Calculated properties

| formula | method | result |
|---|---|---|
| a (11-23) grain boundary in Ru, second form | r²SCAN | interfacial energy of the grain boundary 2.07 J/m2; volume expansion per unit boundary area 0.342 Å; specific resistance 0.7162 fΩ m² |
| substitutional C on Si site 1 of plane 4, with 4 Si nearest neighbors, in wide sample 5 of an amorphous Ti0.50Si0.50 contact to Si | a tunnelling model on r2SCAN (VASP, relaxed, force limit: 0.01) | decimal logarithm of the specific contact resistivity in ohm cm² -9.14 |
| Ga-doped a-Ti0.50(Si,Ge)0.50/Si0.5Ge0.5 contact (sample 9, dopant on Ge site 4 in plane 1, next to 3 Ti, 2 Ge and 1 Si) | HSE06 + spin-orbit coupling | E_seg (bulk → site) -0.776 eV; electron injection barrier shift 0.161 eV |
| O on W(110) exposed to 10 L O2 at 250 K | kinetic Monte Carlo on BEEF-vdW (Quantum ESPRESSO) | O* coverage 0.88 ML |
| in-film Sn-on-Si substitution with 4 Ti and 3 Si neighbours at the a-Ti0.50Si0.50-on-Si contact (site 10, wide sample 10) | HSE06 + spin-orbit coupling | E_seg (bulk → site) -0.496 eV; electron injection barrier shift -0.0197 eV |
| P-for-Si substitution at plane 1, site 1 (4-fold coordinated by Si) in a-Zr0.50Si0.50-on-Si contact sample 3 | r²SCAN | volume expansion caused by the dopant 0.776 Å^3; energy retained once the dopant has been removed 0.031 eV; absolute residual volume change after dopant removal 0.74 Å^3 |
| Ru (10-11) grain boundary with co-segregated C (interstitial position 1) and O (interstitial position 3) | r²SCAN | ΔE_seg per defect -0.869 eV; interfacial energy of the grain boundary -1.54 J/m2; volume expansion per unit boundary area 1.25 Å; specific resistance 1.209 fΩ m² |
| Ru (10-14) grain boundary with substitutional S at the tight site | r2SCAN (our DFT code, on a learned potential's structure) | specific resistance 0.6847 fΩ m² |
| chemisorbed oxygen on Au/Pt(111) capped with one monolayer of Pt (+3% strain) | BEEF-vdW (Quantum ESPRESSO, free layers: 2, k points: 12, layers: 4) | O chemisorption energy at 1/4 ML -1.23 eV; O adsorption energy (θ = 1/4 → 1/2 ML) -0.683 eV; oxygen adsorption energy for the coverage step from 1/2 to 1 ML 0.523 eV; work function change at 1/4 ML 0.00 eV; surface-normal vibrational wavenumber of O at 1/4 ML 398 cm⁻¹ |
| B_Si at the a-Ti0.50(Si,Ge)0.50/Si0.5Ge0.5 contact (sample 2, plane 4, site 2, neighbours: 3 Ge, 1 Si) | r2SCAN (VASP, relaxed) | E_seg (bulk → site) -0.319 eV; electron injection barrier shift 0.561 eV; volume expansion caused by the dopant -14.8 Å^3 |
| Sb_Si defect coordinated to 2 Ti and 3 Si at site 3 in plane 2 of Si/a-Ti0.50Si0.50 junction sample 23 | PET-MAD (a learned potential, unrelaxed) | E_seg (bulk → site) -0.203 eV |
| In_Si defect coordinated to 1 Ti and 4 Si at site 4 in plane 3 of Si/a-Ti0.50Si0.50 junction sample 9 | HSE06 + spin-orbit coupling | E_seg (bulk → site) -1.79 eV; electron injection barrier shift 0.374 eV |
| elementary P diffusion step along the O–Si⁴⁺–O linkage around site no. 30 (θ(Si–O–Si) = 156°, 147°) at the model C Si(110)–SiO2 interface subjected to -3.0% strain | PET-MAD (a learned potential) | energy of formation relative to the atom in the silicon crystal 4.92 eV; energy difference for the hop (final minus initial) 0.295 eV |
| Σ3(112) boundary in iridium containing an interstitial phosphorus impurity at site 3 | PET-MAD (a learned potential) | ΔE_seg per defect -0.988 eV; interfacial energy of the grain boundary -0.0284 J/m2; volume expansion per unit boundary area 0.827 Å |
| In for Si in plane 3 (site 1, with 2 Ge and 2 Si as neighbours) at a contact of amorphous Ti0.50(Si,Ge)0.50 on Si0.5Ge0.5, sample 9 | r2SCAN (VASP, relaxed, spin orbit: False) | E_seg (bulk → site) -0.556 eV; electron injection barrier shift 0.507 eV; volume expansion caused by the dopant 6.10 Å^3 |
| B hopping along Ge(for Si⁰)-Si³⁺-O at a Si(110)/SiO2 interface, model E (entry 2: Si-Si 2.30 Å, Si-O-Si 121°) with charge +1 | PET-MAD (a learned potential) | energy difference for the hop (final minus initial) 0.766 eV; activation energy for migration 2.00 eV |